Computed values

## Y,Gd-codoped t-HfO2 (P42/nmc) with 3.12% Y and 3.12% Gd on the cation sublattice and 1.56% of O sites vacant for charge compensation, stress-free, Hf30YGdO63 SQS supercell, one configuration
r2SCAN+rVV10 results
remark: not checked against measurements; 4f levels left out
computed E_gap (counting any defect levels): 4.97 eV

## polar orthorhombic (Pca21) HfO2 with Y on 12.5% of the cation sites and Ta on 12.5% of the cation sites, stress-free, one quasi-random Hf24Y4Ta4O64 cell, uniform polarization reversal with oxygen crossing the cation planes, through Pbcm
HSE06 on r2SCAN+rVV10 geometries results
computed E_gap (at the transition state): 5.10 eV

## Pca2_1 HfO2:Ce (6.25% of cation sites) with the dopants placed in successive adjacent cation planes perpendicular to the polar phase's c axis, zero stress, Hf30Ce2O64 supercell, homogeneous switching via Pbcm with O atoms crossing the cation planes
HSE06 on r2SCAN+rVV10 geometries results
computed E_gap (at the transition state): 3.83 eV

## Zn and Hf co-doped wurtzite Al0.67Sc0.33N (8.33% and 8.33% of cation sites, respectively), stress-free, Al24Sc16Hf4Zn4N48 SQS supercell, one configuration
DFT (r2SCAN) results
remark: the same calculation in HSE06 missed its lab check
computed E_gap (counting any defect levels): 2.55 eV

## gadolinium- and fluorine-doped tetragonal Hf0.5Zr0.5O2 (space group P42/nmc) with Gd on 6.25% of the cation sites and F on 3.12% of the anion sites, stress-free, Hf15Zr15Gd2O62F2 SQS supercell, one configuration
HSE06 on r2SCAN+rVV10 geometries results
remark: not checked against measurements; 4f levels left out
computed E_gap (counting any defect levels): 5.92 eV

## zirconium-doped HfO2 in the polar Pca2_1 phase, Zr on 25% of cation sites, 0 GPa, one Hf24Zr8O64 quasirandom supercell, lowest of the unconstrained ferroelectric switching paths found, 32 formula units
HSE06 on r2SCAN+rVV10 geometries results
computed E_gap (at the transition state): 5.82 eV

## yttrium and molybdenum co-doped ZrO2, monoclinic P21/c polymorph, 12.5% and 6.25% of cation sites respectively, stress-free, Zr26Y4Mo2O64 SQS supercell, one configuration
hybrid DFT (HSE06) results
remark: not checked against measurements
computed E_gap (counting any defect levels): 3.25 eV

## dual cation-doped m-Hf0.5Zr0.5O2 (P21/c) with Y on 3.12% and Gd on 3.12% of cation sites and charge-compensating vacancies on 1.56% of O sites, stress-free, Hf15Zr15YGdO63 SQS supercell, one configuration
hybrid DFT (HSE06) results
remark: not checked against measurements; 4f levels left out
computed E_gap (counting any defect levels): 5.35 eV

## B-doped wurtzite AlN with B on 4.17% of cation sites, (0001) film, +2% epitaxial strain, one Al46B2N48 SQS supercell
HSE06 on r2SCAN+rVV10 geometries results
remark: this method missed its lab check
computed E_gap (counting any defect levels): 5.25 eV

## SrTiO3 (perovskite, 4 f.u. cell, 1 Zr in place of Ti), (001) epitaxial film at a biaxial misfit strain of 0%, P1 phase
HSE06 on r2SCAN+rVV10 geometries results
remark: not checked against measurements; for one orientation of the dopants
computed E_gap: 3.84 eV

## tetragonal (P42/nmc) Hf0.5Zr0.5O2 with Sc on 18.8% of the cation sites and compensating vacancies on 4.69% of the O sites, stress-free, one quasi-random Hf13Zr13Sc6O61 cell
HSE06 on r2SCAN+rVV10 geometries results
remark: not checked against measurements; the tetragonal cell is distorted, and is tetragonal only on average; nearer to cubic than to tetragonal
computed E_gap (counting any defect levels): 5.59 eV

## periodic stack of TiO2 and GeO2 (110) layers sharing one rutile lattice, 3 and 1 cation planes in turn, stress-free, space group Pmmm
DFT (LDA) results
remark: not checked against measurements
computed E_gap: 1.62 eV

## polar orthorhombic (Pca21) HfO2 with uncompensated vacancies on 1.56% of the O sites, (111) film at 0% biaxial strain, Hf32O63 cell
DFT (r2SCAN) results
remark: not checked against measurements
computed E_gap (counting any defect levels): 2.08 eV

## rutile TiO2 with 1 Si for Ti in 8 formula units, (001) film at 0% biaxial strain, space group C2/m
DD-PBE0 on r2SCAN+rVV10 geometries results
remark: not checked against measurements
computed E_gap: 3.14 eV

## cubic rocksalt (B1) Al0.83Sc0.17N with 12.5% yttrium substitution on the cation sublattice, stress-free, Al34Sc8Y6N48 SQS supercell, one configuration
HSE06 on r2SCAN+rVV10 geometries results
remark: this method missed its lab check
computed E_gap (counting any defect levels): 2.46 eV

## rutile-phase TiO2 with 3 substitutional Hf on the Ti sublattice per 8-formula-unit supercell, one quasi-random cell, stress-free, space group Imm2
HSE06 on r2SCAN+rVV10 geometries results
remark: not checked against measurements
computed E_gap: 3.92 eV

## Al0.67Sc0.33N (wurtzite), Ti content 6.25% of cation sites, compensating cation vacancies 2.08% of cation sites, stress-free, Al28Sc16Ti3N48 SQS supercell, one configuration
DFT (LDA) results
remark: the same calculation in HSE06 missed its lab check
computed E_gap (counting any defect levels): 2.15 eV

## La,Si-codoped polar orthorhombic (Pca2_1) Hf0.5Zr0.5O2 with La on 12.5% and Si on 6.25% of the cation sites and compensating vacancies on 3.12% of the O sites, stress-free, Hf13Zr13La4Si2O62 SQS supercell, one configuration
HSE06 on r2SCAN+rVV10 geometries results
remark: not checked against measurements
computed E_gap (counting any defect levels): 5.31 eV

## Sc-doped wurtzite AlN with Sc on 29.2% of cation sites, 0 GPa, one Al34Sc14N48 quasirandom supercell, lowest of the unconstrained ferroelectric switching paths found, 48 formula units
HSE06 on r2SCAN+rVV10 geometries results
computed E_gap (at the transition state): 4.08 eV

## wurtzite AlN with B on 8.33% of the cation sites and Gd on 8.33% of the cation sites, stress-free, one quasi-random Al40B4Gd4N48 cell
DFT (LDA) results
remark: the same calculation in HSE06 missed its lab check; 4f levels left out
computed E_gap (counting any defect levels): 3.26 eV

## planar-constrained hexagonal h-Al0.83Sc0.17N with 4.17% of the cations replaced by Gd, stress-free, Al38Sc8Gd2N48 SQS supercell, one configuration
HSE06 on r2SCAN+rVV10 geometries results
remark: this method missed its lab check; 4f levels left out
computed E_gap (counting any defect levels): 3.31 eV

## Sr and Hf co-doped wurtzite GaN (25% and 25% of cation sites, respectively), stress-free, Ga24Sr12Hf12N48 SQS supercell, one configuration
hybrid DFT (HSE06) results
remark: this method missed its lab check
computed E_gap (counting any defect levels): 2.04 eV

## dual cation-doped m-HfO2 (P21/c) with La on 3.12% and Gd on 3.12% of cation sites and charge-compensating vacancies on 1.56% of O sites, stress-free, Hf30LaGdO63 SQS supercell, one configuration
HSE06 on r2SCAN+rVV10 geometries results
remark: not checked against measurements; 4f levels left out
computed E_gap (counting any defect levels): 5.07 eV

## orthorhombic Pbca (antipolar) ZrO2 doped with Si at a 6.25% cation-site fraction and made O-deficient by uncompensated vacancies on 1.56% of O sites, stress-free, Zr30Si2O63 SQS supercell, one configuration
HSE06 on r2SCAN+rVV10 geometries results
remark: not checked against measurements
computed E_gap (counting any defect levels): 2.81 eV